HSE06 on r2SCAN geometries predicts that C-site B at the C-core 90° partial (Shockley type, basal plane) in SiC in P6_3mc, No. 186 (4H polytype, Burgers vector 1/3⟨1-100⟩, line along ⟨11-20⟩, glide plane (0001), core structure: glide set, with the single-period reconstruction, one defect per 12.3 Å of line) (remark: not checked against measurements) has a stable q (core site, E_F − E_V = E_g/2) of -1 e, a thermodynamically stable defect charge state in bulk, midgap Fermi level of -1 e, a charge transition level ε(+1/0) at the dislocation core, relative to the bulk VBM of 0.76 eV, a charge transition level ε(0/-1) at the dislocation core, relative to the bulk VBM of 1.41 eV, a +1/0 charge-state transition energy in the bulk crystal, away from the dislocation, referenced to the bulk valence band edge of 0.01 eV and a 0/-1 charge-state transition energy in the bulk crystal, away from the dislocation, referenced to the bulk valence band edge of 0.59 eV.
r2SCAN+rVV10 on r2SCAN geometries gives an additional molybdenum atom in the amorphous Nb2O5 matrix (Fermi level in the centre of the gap) (remark: not checked against measurements; a learned potential made the glass) a preferred charge state of 6 e.
DD-PBE0 on r2SCAN geometries predicts that an additional cadmium atom in the amorphous InGaZnO4 matrix (Fermi level in the centre of the gap) (remark: not checked against measurements; a learned potential made the glass) has a preferred charge state of 2 e.
DD-PBE0 on r2SCAN geometries gives an extra Ba atom in amorphous Al2O3 (Fermi level at mid-gap) (remark: not checked against measurements; a learned potential made the glass) a preferred charge state of 2 e.
HSE06 on r2SCAN geometries gives O on N's site at the threading screw (c-type) dislocation in GaN in P63mc (Burgers vector [0001], line along [0001], lowest core structure found, one defect per 10.4 Å of line) (remark: not checked against measurements) a stable q (core site, E_F − E_V = E_g/2) of 1 e, a thermodynamically stable defect charge state in bulk, midgap Fermi level of 1 e and a charge transition level ε(+1/-1) at the dislocation core, relative to the bulk VBM of 2.44 eV.
r2SCAN+rVV10 on r2SCAN geometries gives Li interstitial in hydrogenated amorphous silicon (a-Si:H, 10 at.% H) (Fermi level in the centre of the gap) (remark: not checked against measurements; a learned potential made the glass) a preferred charge state of 1 e.
HSE06 on r2SCAN geometries predicts that Fe on Si's site at the 30° Shockley partial in Si in Fd-3m (Burgers vector 1/6⟨112⟩, line along ⟨110⟩, glide plane (111), core structure: glide set, with its core atoms paired along the line, one defect per 15.4 Å of line) (remark: not checked against measurements) has a stable q (core site, E_F − E_V = E_g/2) of -1 e, a thermodynamically stable defect charge state in bulk, midgap Fermi level of -1 e, a charge transition level ε(0/-1) at the dislocation core, relative to the bulk VBM of 0.48 eV, a +1/0 charge-state transition energy in the bulk crystal, away from the dislocation, referenced to the bulk valence band edge of 0.11 eV and a 0/-1 charge-state transition energy in the bulk crystal, away from the dislocation, referenced to the bulk valence band edge of 0.40 eV.
r²SCAN predicts that an additional copper atom in the amorphous Si3N4 matrix (Fermi level in the centre of the gap) (remark: not checked against measurements; a learned potential made the glass; the guest binds to a flaw of the glass in some cells) has a preferred charge state of 1 e.
r²SCAN gives an additional yttrium atom in the amorphous InGaZnO4 matrix (Fermi level in the centre of the gap) (remark: not checked against measurements; a learned potential made the glass) a preferred charge state of 3 e.
r²SCAN predicts that an extra K atom in amorphous WO3 (Fermi level at mid-gap) (remark: not checked against measurements; a learned potential made the glass) has a preferred charge state of 1 e.
r²SCAN gives an additional cobalt atom in the amorphous CaMgSi2O6 matrix (Fermi level in the centre of the gap) (remark: not checked against measurements; a learned potential made the glass) a preferred charge state of 2 e.
DD-PBE0 on r2SCAN geometries gives an extra Na atom in amorphous Si3N4 (Fermi level at mid-gap) (remark: not checked against measurements; a learned potential made the glass; the guest binds to a flaw of the glass in some cells) a preferred charge state of 1 e.
r²SCAN gives an extra Cu atom in amorphous MgSiO3 (Fermi level at mid-gap) (remark: not checked against measurements; a learned potential made the glass) a preferred charge state of 1 e.
r²SCAN gives an interstitial Ga atom in amorphous hydrogenated silicon carbonitride, a-SiCN:H, containing 21 at.% H (Fermi level in the centre of the gap) (remark: not checked against measurements; the glass is a bond-switching model; no lower charge was tried; the guest binds to a flaw of the glass in some cells) a preferred charge state of 0.00 e.
r²SCAN gives an interstitial Sr atom in OSG (SiCOH) with two methyl groups per three Si atoms (Fermi level in the centre of the gap) (remark: not checked against measurements; the glass is a bond-switching model) a preferred charge state of 2 e.
DD-PBE0 on r2SCAN geometries gives an additional magnesium atom in the amorphous Al2O3 matrix (Fermi level in the centre of the gap) (remark: not checked against measurements; a learned potential made the glass) a preferred charge state of 2 e.
PBEsol on r2SCAN geometries gives an extra Li atom in amorphous GeO2 (Fermi level at mid-gap) (remark: not checked against measurements; a learned potential made the glass) a preferred charge state of 1 e.
HSE06 on r2SCAN geometries predicts that C on As's site at the Ga core of the 30° Shockley partial in GaAs in F-43m (Burgers vector 1/6⟨112⟩, line along ⟨110⟩, glide plane (111), core structure: glide set, with its core atoms paired along the line, one defect per 16.0 Å of line) (remark: not checked against measurements) has a stable q (core site, E_F − E_V = E_g/2) of 1 e and a thermodynamically stable defect charge state in bulk, midgap Fermi level of -1 e.
r²SCAN gives an extra Na atom in amorphous SrTiO3 (Fermi level at mid-gap) (remark: not checked against measurements; a learned potential made the glass) a preferred charge state of 1 e.
r2SCAN+rVV10 on r2SCAN geometries gives an In atom inserted into amorphous SiOCN containing 11% H (Fermi level in the centre of the gap) (remark: not checked against measurements; the glass is a bond-switching model) a preferred charge state of 1 e.
r2SCAN+rVV10 on r2SCAN geometries predicts that an additional sodium atom in the amorphous Nb2O5 matrix (Fermi level in the centre of the gap) (remark: not checked against measurements; a learned potential made the glass) has a preferred charge state of 1 e.
PBEsol on r2SCAN geometries gives an additional thallium atom in the amorphous InGaZnO4 matrix (Fermi level in the centre of the gap) (remark: not checked against measurements; a learned potential made the glass; the cell was lower at charge +2, which isn't counted; charge or spin leaves the guest in some cells; this method may prefer other sites) a preferred charge state of 1 e.
PBEsol on r2SCAN geometries predicts that an additional zinc atom in the amorphous In2O3 matrix (Fermi level in the centre of the gap) (remark: not checked against measurements; a learned potential made the glass) has a preferred charge state of 2 e.
PBEsol on r2SCAN geometries predicts that an extra In atom in amorphous Al3O3N (Fermi level at mid-gap) (remark: not checked against measurements; a learned potential made the glass) has a preferred charge state of 1 e.
DD-PBE0 on r2SCAN geometries predicts that an excess Al atom in BPSG with B:P:Si = 3:2:14 (Fermi level in the centre of the gap) (remark: not checked against measurements; the glass is a bond-switching model) has a preferred charge state of 1 e.
DD-PBE0 on r2SCAN geometries gives an extra Al atom in amorphous SiO2 of ordinary density, built by bond switching (Fermi level at mid-gap) (remark: not checked against measurements; the glass is a bond-switching model) a preferred charge state of 1 e.
DD-PBE0 on r2SCAN geometries gives an extra Tl atom in hydrogenated amorphous silicon nitride (SiN:H) with 20% H (Fermi level at mid-gap) (remark: not checked against measurements; the glass is a bond-switching model; the guest binds to a flaw of the glass in some cells) a preferred charge state of 1 e.
r²SCAN gives a single Mo interstitial in borosilicate glass containing four B per 15 Si atoms (Fermi level in the centre of the gap) (remark: not checked against measurements; the glass is a bond-switching model) a preferred charge state of 1 e.
r2SCAN+rVV10 on r2SCAN geometries predicts that an extra Pb atom in amorphous Si3N4 (Fermi level at mid-gap) (remark: not checked against measurements; a learned potential made the glass; no lower charge was tried; the guest binds to a flaw of the glass in some cells) has a preferred charge state of 0.00 e.
r²SCAN gives an extra Co atom in porous OSG (SiCOH) with CH3:Si = 2:3 (Fermi level in the centre of the gap) (remark: not checked against measurements; the glass is a bond-switching model; a higher charge may be more stable) a preferred charge state of 1 e.
HSE06 on r2SCAN geometries predicts that an interstitial Al atom in amorphous hydrogenated silicon carbonitride, a-SiCN:H, containing 21 at.% H (Fermi level in the centre of the gap) (remark: not checked against measurements; the glass is a bond-switching model; no lower charge was tried; the guest binds to a flaw of the glass in some cells; an electronic state is unsure) has a preferred charge state of 0.00 e.
DD-PBE0 on r2SCAN geometries gives Mg interstitial in hydrogenated amorphous silicon (a-Si:H, 10 at.% H) (Fermi level in the centre of the gap) (remark: not checked against measurements; a learned potential made the glass; no lower charge was tried) a preferred charge state of 0.00 e.